## MFM capacitor at V = 0 (film: Pca21 Hf0.5Zr0.5O2 (001), both electrodes: W (110)), thickness 8 cation layers, ordered alloy, in-plane biaxial strain -1%, bcc-W strained to the film's lattice, single domain, abrupt interfaces, cubic fluorite as the polarization reference
PBEsol on r²SCAN+rVV10 geometries results
remark: not checked against measurements
out-of-plane electric field Ez inside the film (negative if antiparallel to P): 1.1 MV/cm

## ferroelectric orthorhombic (Pca2_1) ZrO2 (001) film sandwiched between short-circuited LaO-terminated LaNiO3(001) electrodes, 8 cation planes thick, cubic perovskite LaNiO3 strained to fit the film, abrupt single-domain model, polarization counted from cubic fluorite
r²SCAN+rVV10 results
remark: not checked against measurements; the electrode is strained by up to 5.7%; an electrode reconstructed
out-of-plane electric field Ez inside the film (negative if antiparallel to P): -1.8 MV/cm

## shorted parallel-plate capacitor made of (0001)-oriented WZ GaN and (111)-oriented, niobium-terminated NbN electrodes, single-domain film of 8 cation layers, rocksalt NbN strained to the film lattice
RPBE on r²SCAN+rVV10 geometries results
remark: not checked against measurements; an interface reacted; a band edge is near the Fermi level in r2SCAN+rVV10, so carriers may spill into the film
out-of-plane electric field Ez inside the film (negative if antiparallel to P): -2.8 MV/cm

## shorted parallel-plate capacitor made of (0001)-oriented WZ GaN and (111)-oriented, zirconium-terminated ZrN electrodes, 8-cation-layer monodomain film, abrupt interfaces, NaCl-type ZrN strained to match
LDA on r²SCAN+rVV10 geometries results
remark: not checked against measurements; carriers spilled into the film in r2SCAN+rVV10, so barriers and fields reflect a pinned band edge, not the interface
out-of-plane electric field Ez inside the film (negative if antiparallel to P): 8.2 MV/cm

## tetragonal BaTiO3(001) thin film (space group P4mm) with platinum (001) top and bottom electrodes shorted together, 16 cation planes thick, ending in TiO2 below and BaO above, fcc Pt strained to fit the film, abrupt single-domain model, polarized toward the top interface
RPBE on r²SCAN+rVV10 geometries results
remark: not checked against measurements
out-of-plane electric field Ez inside the film (negative if antiparallel to P): 1.7 MV/cm

## zero-bias (short-circuit) wurtzite AlN(0001) capacitor with two VO2-terminated SrVO3(001) contacts, 8 cation layers in the film, cubic perovskite-type SrVO3 strained to the film's in-plane lattice, sharp-interface monodomain model
PBEsol on r²SCAN+rVV10 geometries results
remark: not checked against measurements; an electrode reconstructed; sensitive to spin
out-of-plane electric field Ez inside the film (negative if antiparallel to P): -8.8 MV/cm

## a shorted capacitor of tetragonal (P4mm) BaTiO3 (001) between RuO2-ended SrRuO3(001) electrodes, 17 cation planes thick, ending in BaO, cubic perovskite SrRuO3 strained to fit the film, abrupt single-domain model, with Ca in place of all the outermost cations at its top interface, polarized away from the top interface
LDA on r²SCAN+rVV10 geometries results
remark: not checked against measurements; sensitive to spin; a band edge is near the Fermi level in r2SCAN+rVV10, so carriers may spill into the film
out-of-plane electric field Ez inside the film (negative if antiparallel to P): -2.2 MV/cm

## MFM capacitor at V = 0 (film: Pca21 Hf0.5Zr0.5O2 (001), both electrodes: Mo (110)), 8-cation-layer monodomain film, cation-ordered, sharp interfaces, bcc Mo electrodes strained to the film lattice, 1/6 excess O per terminal cation at the top interface, P referenced to cubic fluorite and directed toward the top electrode
RPBE on r²SCAN+rVV10 geometries results
remark: not checked against measurements
out-of-plane electric field Ez inside the film (negative if antiparallel to P): -0.6 MV/cm

## shorted parallel-plate capacitor made of (0001)-oriented WZ Al0.67Sc0.33N and (111)-oriented, titanium-terminated TiN electrodes, 8-cation-plane alloy slab with ordered zigzag chains of the minor cation, TiN in the NaCl structure epitaxially strained to the slab, atomically abrupt contacts, no domain walls
PBEsol on r²SCAN+rVV10 geometries results
remark: not checked against measurements; the electrode is strained by up to 5.6%
out-of-plane electric field Ez inside the film (negative if antiparallel to P): 5.4 MV/cm

## tetragonal BaTiO3(001) thin film (space group P4mm) with silver (001) top and bottom electrodes shorted together, 17 cation planes thick, ending in BaO, fcc Ag strained to fit the film, abrupt single-domain model
r²SCAN+rVV10 results
remark: not checked against measurements; sensitive to the k-mesh
out-of-plane electric field Ez inside the film (negative if antiparallel to P): -2.4 MV/cm

## a shorted capacitor of tetragonal (P4mm) BaTiO3 (001) between TiN(001) electrodes, 17 cation planes thick, ending in TiO2, rock-salt TiN strained to fit the film, abrupt single-domain model
r²SCAN+rVV10 results
remark: not checked against measurements; the electrode is strained by up to 6.1%; carriers spilled into the film in r2SCAN+rVV10, so barriers and fields reflect a pinned band edge, not the interface
out-of-plane electric field Ez inside the film (negative if antiparallel to P): -0.6 MV/cm

## tetragonal BaTiO3(001) thin film (space group P4mm) with iridium (001) top and bottom electrodes shorted together, 17 cation planes thick, ending in TiO2, fcc Ir strained to fit the film, abrupt single-domain model
TASK on r²SCAN+rVV10 geometries results
remark: not checked against measurements; carriers spilled into the film in r2SCAN+rVV10, so barriers and fields reflect a pinned band edge, not the interface
out-of-plane electric field Ez inside the film (negative if antiparallel to P): -2.5 MV/cm

## a shorted capacitor of wurtzite GaN (0001) between C-ended TiC(111) electrodes, 8 cation planes thick, rock-salt TiC strained to fit the film, single domain
LDA on r²SCAN+rVV10 geometries results
remark: not checked against measurements; an interface reacted; a band edge is near the Fermi level in r2SCAN+rVV10, so carriers may spill into the film
out-of-plane electric field Ez inside the film (negative if antiparallel to P): 8.3 MV/cm

## tetragonal BaTiO3(001) thin film (space group P4mm) with palladium (001) top and bottom electrodes shorted together, thickness 16 cation planes, terminated by TiO2 at the lower and BaO at the upper interface, face-centered cubic palladium strained to match the film, abrupt junctions, single domain, P spontaneously reversed to point to the top electrode
TASK on r²SCAN+rVV10 geometries results
remark: not checked against measurements
out-of-plane electric field Ez inside the film (negative if antiparallel to P): 0.3 MV/cm

## short-circuited thin-film capacitor of (001)-oriented P4mm BaTiO3 contacted by the NiO2 planes of two LaNiO3(001) electrodes, tFE = 17 cation layers, BaO-terminated, cubic perovskite LaNiO3 strained to the FE lattice, sharp interfaces, single domain
PBEsol on r²SCAN+rVV10 geometries results
remark: not checked against measurements; sensitive to spin; a band edge is near the Fermi level in r2SCAN+rVV10, so carriers may spill into the film
out-of-plane electric field Ez inside the film (negative if antiparallel to P): -1.6 MV/cm

## Al(111)/w-Al0.67Sc0.33N(0001)/Al(111) capacitor in short circuit, 8 cation planes thick, ordered alloy with zigzag chains of the rarer cation, fcc Al strained to fit the film, abrupt single-domain model, with 1 N removed and 1 O added for each outermost cation at its top interface, polarized away from the top interface
TASK on r²SCAN+rVV10 geometries results
remark: not checked against measurements
out-of-plane electric field Ez inside the film (negative if antiparallel to P): 3.3 MV/cm

## a shorted capacitor of wurtzite Al0.67Sc0.33N (0001) between Ti-ended TiB2(0001) electrodes, 8 cation planes thick, ordered alloy with zigzag chains of the rarer cation, AlB2-type TiB2 strained to fit the film, abrupt single-domain model
TASK on r²SCAN+rVV10 geometries results
remark: not checked against measurements; the electrode is strained by up to 6.8%; sensitive to spin
out-of-plane electric field Ez inside the film (negative if antiparallel to P): 7.8 MV/cm

## short-circuited WSi2(001)/Hf0.5Zr0.5O2(001)/WSi2(001) capacitor with a ferroelectric Pca2_1 film and Si-terminated electrodes, 8 cation planes thick, ordered alloy, tetragonal WSi2 strained to fit the film, abrupt single-domain model, polarization counted from cubic fluorite
r²SCAN+rVV10 results
remark: not checked against measurements
out-of-plane electric field Ez inside the film (negative if antiparallel to P): 3.4 MV/cm

## tetragonal KNbO3(001) thin film (space group P4mm) with silver (001) top and bottom electrodes shorted together, 17 cation planes thick, ending in KO, fcc Ag strained to fit the film, abrupt single-domain model
r²SCAN+rVV10 results
remark: not checked against measurements; sensitive to the k-mesh; carriers spilled into the film in r2SCAN+rVV10, so barriers and fields reflect a pinned band edge, not the interface
out-of-plane electric field Ez inside the film (negative if antiparallel to P): -2.8 MV/cm

## MFM capacitor at V = 0 (film: Pca21 Hf0.5Zr0.5O2 (111), both electrodes: Ru (0001)), 6 cation planes thick, ordered alloy, at +1% biaxial strain, hcp Ru strained to fit the film, abrupt single-domain model, polarization counted from cubic fluorite
r²SCAN+rVV10 results
remark: not checked against measurements
out-of-plane electric field Ez inside the film (negative if antiparallel to P): 1.3 MV/cm

## MFM capacitor at V = 0 (film: Pca21 HfO2 (111), both electrodes: Ru (0001)), 6 cation layers thick, hcp Ru strained to match the film, abrupt interfaces, single domain, polarization relative to cubic fluorite
PBEsol on r²SCAN+rVV10 geometries results
remark: not checked against measurements
out-of-plane electric field Ez inside the film (negative if antiparallel to P): 1.2 MV/cm

## a shorted capacitor of tetragonal (P4mm) BaTiO3 (001) between Rh(001) electrodes, 17 cation planes thick, ending in BaO, fcc Rh strained to fit the film, abrupt single-domain model
LDA on r²SCAN+rVV10 geometries results
remark: not checked against measurements; a band edge may be pinned at the Fermi level
out-of-plane electric field Ez inside the film (negative if antiparallel to P): 1.0 MV/cm

## tetragonal PbTiO3(001) thin film (space group P4mm) with platinum (001) top and bottom electrodes shorted together, 17 cation planes thick, ending in PbO, fcc Pt strained to fit the film, abrupt single-domain model, with Sr in place of all the outermost cations at its top interface, polarized toward the top interface
RPBE on r²SCAN+rVV10 geometries results
remark: not checked against measurements; carriers spilled into the film in r2SCAN+rVV10, so barriers and fields reflect a pinned band edge, not the interface
out-of-plane electric field Ez inside the film (negative if antiparallel to P): -4.0 MV/cm

## MFM capacitor at V = 0 (film: Pca21 Hf0.5Zr0.5O2 (001), both electrodes: Re (0001)), cation-ordered monodomain film of 8 cation layers, hcp Re electrodes strained to the film lattice, sharp interfaces, P relative to cubic fluorite
r²SCAN+rVV10 results
remark: not checked against measurements; the electrode is strained by up to 5.5%
out-of-plane electric field Ez inside the film (negative if antiparallel to P): 3.4 MV/cm

## Pt(111)/w-Al0.67Sc0.33N(0001)/Pt(111) capacitor in short circuit, 8 cation planes thick, ordered alloy with zigzag chains of the rarer cation, fcc Pt strained to fit the film, abrupt single-domain model, with Si in place of all the outermost cations at its top interface, polarized away from the top interface
LDA on r²SCAN+rVV10 geometries results
remark: not checked against measurements
out-of-plane electric field Ez inside the film (negative if antiparallel to P): 1.9 MV/cm

## ferroelectric Pca2_1 Hf0.5Zr0.5O2(001) film sandwiched between Ti-terminated TiN(111) electrodes under short-circuit conditions, 8 cation layers, ordered alloy, rock-salt TiN strained to match the film, abrupt interfaces, single domain, polarization referenced to cubic fluorite
RPBE on r²SCAN+rVV10 geometries results
remark: not checked against measurements; the film became distorted at an interface
out-of-plane electric field Ez inside the film (negative if antiparallel to P): -1.7 MV/cm

## Rh(111)/w-ZnO(0001)/Rh(111) capacitor in short circuit, idealized single-domain stack with sharp interfaces, film of 8 cation planes, its in-plane lattice imposed on cubic close-packed Rh
LDA on r²SCAN+rVV10 geometries results
remark: not checked against measurements; carriers spilled into the film in r2SCAN+rVV10, so barriers and fields reflect a pinned band edge, not the interface
out-of-plane electric field Ez inside the film (negative if antiparallel to P): 3.6 MV/cm

## ferroelectric Pca2_1 Hf0.5Zr0.5O2(001) film sandwiched between V-terminated VN(111) electrodes under short-circuit conditions, 8 cation layers, ordered alloy, rock-salt VN strained to match the film, abrupt interfaces, single domain, polarization referenced to cubic fluorite
RPBE on r²SCAN+rVV10 geometries results
remark: not checked against measurements
out-of-plane electric field Ez inside the film (negative if antiparallel to P): 1.8 MV/cm

## ferroelectric orthorhombic (Pca2_1) Hf0.5Zr0.5O2(111) sandwiched between short-circuited Rh(111) electrodes, monodomain ordered-alloy ferroelectric 8 cation layers thick, fcc Rh constrained to its in-plane lattice, abrupt interfaces, polarization with respect to Fm-3m fluorite
LDA on r²SCAN+rVV10 geometries results
remark: not checked against measurements
out-of-plane electric field Ez inside the film (negative if antiparallel to P): 0.5 MV/cm

## a shorted capacitor of wurtzite Al0.67Sc0.33N (0001) between N-ended TaN(111) electrodes, 8 cation planes thick, ordered alloy with zigzag chains of the rarer cation, rock-salt TaN strained to fit the film, abrupt single-domain model
self-consistent HSE06 on r²SCAN+rVV10 geometries results
remark: not checked against measurements; the electrode is strained by up to 5.4%; an electrode reconstructed; a hybrid is unreliable in the metal
out-of-plane electric field Ez inside the film (negative if antiparallel to P): 0.3 MV/cm

## MFM capacitor at V = 0 (film: Pca21 HfO2 (001), both electrodes: Pt (111)), 8 cation monolayers, single-domain state, abrupt contacts to face-centred cubic Pt strained onto the film, P defined relative to centrosymmetric cubic fluorite
r²SCAN+rVV10 results
remark: not checked against measurements; the electrode is strained by up to 6.2%; an electrode reconstructed
out-of-plane electric field Ez inside the film (negative if antiparallel to P): 1.4 MV/cm

## a shorted capacitor of polar (Pca21) HfO2 (001) between Al(111) electrodes, 8 cation planes thick, fcc Al strained to fit the film, abrupt single-domain model, polarization counted from cubic fluorite
RPBE on r²SCAN+rVV10 geometries results
remark: not checked against measurements; the electrode is strained by up to 7.3%
out-of-plane electric field Ez inside the film (negative if antiparallel to P): 0.2 MV/cm